Calculated properties

1. β-Ga2O3 (C2/m), interstitial Fe, charge +3, 5 unpaired electrons: PBEsol separation between the iron atom and each of its 2 nearest oxygen atoms 1.85 Å, 3rd shortest Fe–O interatomic distance 1.94 Å, 4th shortest Fe–O interatomic distance 2.10 Å, distance from Fe to each of its 5th through 6th closest O neighbors 2.32 Å